Simulation summary

## the gas-phase reaction BH3 → BH2 + H
PBE0-D3(BJ) results
remark: not checked against measurements
bond dissociation enthalpy, ΔH_298: 423.9 kJ/mol
entropy change of the reaction at 298 K and 1 bar: 120 J/(mol K)

## InN in P6$_3$mc, Sb solute atom at an In lattice site near the I2 SF on (0001), charge state 0
r2SCAN results
remark: the charge may not stay on the guest
QTAIM charge of Sb in the site adjacent to the fault plane: 2.23 e
d$_{min}$(Sb–X) at the site nearest the fault plane, X = any neighboring atom: 2.032 angstrom
Q$_{Bader}$(Sb), far from the fault: 2.26 e
nearest-neighbor distance of Sb far from the fault: 2.029 angstrom
defect relaxation volume away from the fault, in the bulk-like region: 4.8 Å3

## the gas-phase reaction Zr(N(CH3)2)3Cp → ZrH(N(CH3)2)2Cp + CH3NCH2
PBE0-D3(BJ) results
remark: the same calculation in ωB97M-V missed its lab check on main-group barriers
ΔH‡ at 298 K for one step: 188.3 kJ/mol
activation entropy ΔS‡ at 298 K, 1 bar, one step: -23 J/(mol K)

## α-cristobalite SiO$_2$(101) surface with 4.9 single silanol groups per nm², N atom (in C12H34N4Zr; bonded to H, 2 C and Zr) of reacted Zr(NEtMe)4 (turned into C12H34N4Zr (with H2 from the slab, on O)), at a coverage of 0.61/nm²
r2SCAN+rVV10 results
remark: other products may be lower
r(N-H): 1.02 angstrom
r(N-C): 1.48 angstrom
r(N-Zr): 2.41 angstrom
z coordinate relative to the highest non-hydrogen atom of the slab without adsorbate: 1.6 angstrom

## [Cu(H$_2$O)$_4$]⁺(aq) + NCS⁻(aq) ⇌ [Cu(NCS)(H$_2$O)$_3$](aq) + H$_2$O, ligand, in any protonation state: thiocyanate
LC-ωPBE-D3(BJ)/SMD//B3LYP-D4 with no outer waters results
remark: the same calculation in ωB97M-V/SMD missed its lab check; the method's mean absolute error on like measurements is 8.8 log units
log10 K$_{assoc}$ at T = 25 °C: 9.6

## WSi$_2$ in I4/mmm, vacancy-mediated copper diffusion, substituting for Si, as a complex with a vacant Si site
RPBE on r2SCAN geometries results
remark: the same calculation in r2SCAN missed its lab check; may not be converged with the cell's size
Q at fixed vacancy concentration: 0.99 eV

## cubic diamond (C), point defect Ag$_{\mathrm{C}}$
r2SCAN with HSE06 band edges results
zero-phonon line energy E$_{ZPL}$ for capture of a hole by the defect with charge -1: 3.51 eV
relaxation energy E$_{rel}$ (hole capture, initial charge -1): 0.14 eV
average vibrational quantum for hole capture by a center of charge -1: 103 meV
ΔE$_b$ (classical, nonradiative hole capture, q = -1): 19.84 eV
emission FWHM at room temperature for hole capture in charge state -1: 0.29 eV

## gaseous GeCl3(NC4H8), name: trichloro(pyrrolidino)germane
B2GP-PLYP-D3(BJ)//ωB97X-D3(BJ) results
remark: not checked against measurements
first vertical ionization energy: 9.08 eV
AIE: 8.19 eV
adiabatic electron affinity E$_{ea}$: 1.33 eV
VDE (anion): 3.05 eV

## polar orthorhombic (Pca21) Hf0.5Zr0.5O2 with Mg on 6.25% of the cation sites and compensating vacancies on 3.12% of the O sites, (111) film at 0% biaxial strain, one quasi-random Hf15Zr15Mg2O62 cell
r2SCAN+rVV10 results
effective coordination number of O: 3.4
mean interatomic distance from O to its bonded neighbors: 2.129 angstrom

## Ru(0001)-p(2×2)-O (θ = 1/4, hcp sites), surface Ru atom (bonded to O and 9 Ru, and to C of the adsorbate; 1.1 Å below the adsorbate-free surface's top heavy atom; one of 2 alike) beside reacted RuCpEt(CO)2 (split into C7H5O2Ru (on Ru) and C2H5 (on Ru)), at a coverage of 0.99/nm²
r2SCAN ΔSCF on r2SCAN+rVV10 geometries results
remark: its lab check passed, but had no case like this; other products may be lower
Fermi-referenced Ru 3d5/2 XPS binding energy calibrated to a single measured peak: 280.21 eV
Ru 3d5/2 chemical shift referenced to the substrate's own Ru 3d5/2 line: 0.21 eV
Ru 3d5/2 initial-state shift vs. the substrate line: 0.20 eV
Ru 3d5/2 final-state shift vs. the substrate line: 0.01 eV

## Cl + Ca system (two neutral atoms in free space), lowest potential curve found, separated-atom asymptote set to zero
scalar-relativistic ωB97M-V results
remark: not checked against measurements
interaction potential at an internuclear distance of 1.6 Å: 6.724 eV
interaction potential at an internuclear distance of 1.8 Å: 0.471 eV
interaction potential at an internuclear distance of 2 Å: -2.571 eV

## clean W(110) surface, reaction Hf(NMe2)4 → Hf(NMe2)3* + NMe2* (Hf(NMe2)4 = tetrakis(dimethylamido)hafnium) at a full inhibitor layer of hexamethyldisilazane (bound by SiMe3(NHSiMe3) → Si2C6H18N* + ½ H2; 2.0 per nm²), surface cell area 1.48 nm²
rev-vdW-DF2//r2SCAN+rVV10 results
remark: not checked against measurements; from a constrained structure, not a true saddle; the inhibitors move aside, over an unknown barrier
ΔE‡ relative to the separated reactants: 3.08 eV
E$_{TS}$ − E$_{IS}$, with the adsorbed state as initial state (IS): 3.64 eV
TS energy on the inhibited surface relative to that on the uninhibited surface, each at its best site: 6.08 eV

## clean Mo(110) surface, MoCl5 adsorbed on a full inhibitor layer of trichloro(propyl)silane (bound by Si(nPr)Cl3 → SiC3H7* + 3 Cl*; 2.0 per nm²), less one molecule per cell,, surface cell area 1.54 nm²
transition-state theory on rev-vdW-DF2//r2SCAN+rVV10 results
remark: not checked against measurements; its electronic state is in doubt; the inhibitors move aside, over an unknown barrier; the reference layer relaxed to a lower form; with estimated vibrations
Arrhenius E$_a$ for molecular desorption at 400 °C: 4.86 eV
lg(k$_{des}$/s⁻¹), molecular desorption, T = 250 °C: -28.8
lg(k$_{des}$/s⁻¹), molecular desorption, T = 400 °C: -18.3
lg(k$_{des}$/s⁻¹), molecular desorption, T = 550 °C: -11.7

## polar orthorhombic (Pca21) ZrO$_2$ with Sb on 6.25% of the cation sites and compensating vacancies on 1.56% of the O sites, σ = 0, Zr$_{30}$Sb$_2$O$_{63}$ SQS (one configuration), homogeneous P reversal through Pbcm, O anions traversing the metal planes
HSE06 on r2SCAN+rVV10 geometries results
calculated VBM–CBM gap (at the transition state): 3.3 eV

## (OH + H)/Si$_{0.5}$Ge$_{0.5}$(100) (one Si–OH and one Ge–H per dimer, alternate sides of the row), etch step (*Ge)(*GeH)(*Si)Si(OH) + HF(g) + H2O(g) → (*GeH)(*Si)SiF(OH) + *GeH + H2O(g) (HF breaking the Si-Ge back bond, with H2O as the proton's relay), initial coordination shell of Si: O at 1.66 Å, Si at 2.36 Å, two Ge at 2.39 and 2.47 Å, rupture of the 2.39 Å bond, supercell area 1.22 nm²
r2SCAN+rVV10 results
remark: one random arrangement of the alloy
lower limit of the transition-state imaginary vibrational frequency: 903 cm-1

## monoclinic (P21/c) HfO2 with Y on 12.5% of the cation sites, Si on 6.25% of the cation sites and compensating vacancies on 3.12% of the O sites, stress-free, one quasi-random Hf26Y4Si2O62 cell
r2SCAN+rVV10 results
remark: not checked against measurements
tr(ε$_∞$)/3: 4.34